The reaction O-H* + Mo(MeCp)(CO)2(NO) → O-Mo(CO)2(NO)* + MeCpH (Mo(MeCp)(CO)2(NO) = dicarbonyl(methylcyclopentadienyl)(nitrosyl)molybdenum) at a full inhibitor layer of aniline (bound by aniline + OH* → C6H6N* + H2O; 4.5 per nm²) on a-Al₂O₃ with an OH site density of 7.2 sites/nm² (1.11 nm² cell) was studied in HSE06-D3(BJ)//r²SCAN+rVV10 (remark: not checked against measurements; from a constrained structure, not a true saddle; one patch of a glass that a learned potential made; the slab has a lower form), where its apparent barrier (transition state vs. separated reactants) equals 7.16 eV, its activation energy from the adsorbed state equals 7.80 eV and its inhibitor-induced shift in transition-state energy (inhibited minus uninhibited surface, each at its best site) equals 6.95 eV.
Within HSE06-D3(BJ)//r²SCAN+rVV10, the reaction O-H* + HfCl4 → O-HfCl3* + HCl at a full inhibitor layer of butyltrihydroxysilane (bound by Si(nBu)(OH)3 + H* → SiC4H11O2* + H2O; 2.8 per nm²), less one molecule per cell, on amorphous SiO2 with 4.1 OH per nm² (1.45 nm² cell) (remark: not checked against measurements; one patch of a glass that a learned potential made; the slab has a lower form; the top may be a constrained point on the way into the layer) is found to have an apparent barrier (transition state vs. separated reactants) of -1.11 eV, an activation energy from the adsorbed state of 0.64 eV and an inhibitor-induced shift in transition-state energy (inhibited minus uninhibited surface, each at its best site) of -0.37 eV.